First-principles data

Compound  Space group  Case  Theory  Remark  Result
DyCuOSe  P4/nmm  -2.25% biaxial strain in the (100) plane  PBEsol  -  density of states within about 0.2 eV of the Fermi level 1.485 states/eV per atom; spin polarisation near the Fermi level -98.18 %; largest spin moment on one atom 4.764 μB; energy relative to the unstrained cell 2.545 meV/atom; mean in-plane stress, positive in tension -3.667 GPa
Ge3Pt4Si  Pmm2  -  vdW-DF-cx  doubtful: it includes the strain energy of another functional's geometry  formation energy 0.48 eV per atom
Co5MgZr4  P4/mmm  on the lattice of MgTi4Co5  r2SCAN  doubtful  density of states within about 0.2 eV of the Fermi level 0.842 states/eV per atom
TaPd8  I4/mmm  -  GFN1-xTB (tight binding)  -  bulk modulus 165 GPa
Ga2P2Sr  P63/mmc  -  WC  doubtful: the gap is so narrow that the bands may be crossed or inverted  computed smallest direct gap 0.363 eV
ZnVO3  C2/c  no spin  r2SCAN  -  density of states within about 0.4 eV of the Fermi level 0.608 states/eV per atom; energy relative to the ferromagnetic start 314.3 meV per V atom
GaLi2Rh  F-43m  -2.4% biaxial strain in the (001) plane  MACE-MPA-0 (machine-learned potential)  without LO-TO splitting  highest zone-center phonon 425 cm⁻¹
AlGaSe2  I4/mcm  -  r2SCAN  -  formation energy -0.68 eV per atom
Nb2TaN3  I4/mmm  -  PET-OMat-S (machine-learned potential)  -  formation energy -0.94 eV per atom
LiO6RuY2  C2/m  -  TASK  -  largest spin moment on one atom 2.123 μB
Pb3SnSe4  I4/mmm  -  r2SCAN  -  lattice constant a 6.143 Å; lattice constant c 12.28 Å; density 7.569 g/cm³; mean distance to the nearest neighbour 3.053 Å
SnTe2  P63mc  -3% biaxial strain in the (0001) plane, other dimensions held  HSE06  doubtful  density of states within about 0.2 eV of the Fermi level 0.242 states/eV per atom